Calculated properties

[r²SCAN] (10-11) Cu6 O3 Sn1 surface [#148]: E_surf = 1.02 J/m2
[r²SCAN] samarium oxyfluoride [#166]: V/N = 14.2 Å³ per atom